Calculated properties

* α-cristobalite SiO2(101) with 4.9 single silanols per nm², band of the O-H stretch of weakly hydrogen-bonded OH bonded to Si (the lower in wavenumber of 2 such; 2 modes per cell) at the reacting site before the step O-H* + SiMe3(OEt) → O-SiMe2(OEt)* + CH4, 1.6 nm² cell: DFT (PBEsol) (remark: not checked against measurements) IR intensity per cell with the field normal to the surface 29 km/mol